Calculated properties

[r2SCAN on r2SCAN+rVV10 geometries] Si(100)(2×1) with 0.5 ML OH and 0.5 ML H paired on each dimer, with OH confined to one side of the row, Sn atom (bonded to 4 Cl, and to O of the surface) of intact adsorbed SnCl4, at a coverage of 0.85/nm² (remark: the surface is metastable, as it has a lower form; at best metastable, as a reacted form is lower; less sure, as electrons probably drifted into a level that the hole pulls down): Bader charge of Sn (with the core hole, counting its charge) = 2.17 e, adsorbate's gain of Bader electrons with the core hole (which overstates the charge transfer) = 0.53
[DFT-r2SCAN] substitutional Sn on the W site in amorphous Ta₄₀W₃₅Si₂₅, mean value over the sites sampled (remark: a learned potential made the glass): Bader charge of Sn = -0.26 e, Bader volume of Sn = 18.6 Å³, magnetic moment of Sn = 0 μB, distance from Sn to its nearest atom = 2.60 Å